DFT results

1. interstitial O in amorphous In-Ga-Zn-O with an In:Ga:Zn atomic ratio of 3:1:2, averaged over sites: HSE (remark: a learned potential made the glass; not checked against measurements; it may sooner change its charge at some sites; a lower hop is often missed; the sites that gave a value needn't be typical) lowest single-hop barrier (charge -2, the spare oxide ion moves on) 0.64 eV